{"compound": "HfTiNi2", "space_group": "P21/m", "system": "(010) surface, 7.9 Å film", "method": "DFT (PBEsol)", "work function [eV]": 4.21}
{"compound": "tetragonal InSn2Te4", "space_group": "I-42d", "system": "(110)-oriented surface, film thickness 7.4 Å", "method": "HSE06 hybrid DFT", "work function [eV]": 4.87}
{"compound": "tetragonal PtNi2Cu5", "space_group": "I4/mmm", "system": "(100)-oriented surface, film thickness 9.0 Å", "method": "DFT-LDA", "work function [eV]": 5.18}
{"compound": "monoclinic YPd2Au8", "space_group": "C2/m", "system": "(100)-oriented surface, film thickness 7.2 Å", "method": "MGGAC", "work function [eV]": 4.69}
{"compound": "tetragonal Rh2Zn", "space_group": "I4/mmm", "system": "(001)-oriented surface, film thickness 21.9 Å", "method": "DFT (PBEsol)", "work function [eV]": 5.23}
{"compound": "monoclinic NbWGe2Si2", "space_group": "C2/m", "system": "(100)-oriented surface, film thickness 8.1 Å", "method": "DFT (PBEsol)", "work function [eV]": 4.29}
{"compound": "Zr6PdTe2", "space_group": "P-62m", "system": "(10-10) surface, 13.3 Å film", "method": "HISS", "work function [eV]": 3.80}
{"compound": "tetragonal HfTa4Nb5", "space_group": "P4/mmm", "system": "(101)-oriented surface, film thickness 12.9 Å", "method": "rev-vdW-DF2", "work function [eV]": 3.97}
{"compound": "orthorhombic Mn2ZrWO8", "space_group": "Cmmm", "system": "(010)-oriented surface, film thickness 10.5 Å", "method": "DFT (PBEsol)", "remark": "not the ground state", "work function [eV]": 5.67}
{"compound": "tetragonal Pt7AlGe2", "space_group": "I4/mmm", "system": "(100)-oriented surface, film thickness 6.0 Å", "method": "r²SCAN+D3(BJ)-ATM", "work function [eV]": 5.04}
{"compound": "hexagonal MgAu2Ga", "space_group": "P63/mmc", "system": "(10-10)-oriented surface, film thickness 11.4 Å", "method": "vdW-DF-cx", "work function [eV]": 4.00}
{"compound": "Ti4IrRh", "space_group": "P4/mmm", "system": "(101) surface, 11.6 Å film", "method": "r²SCAN+SOC", "work function [eV]": 3.29}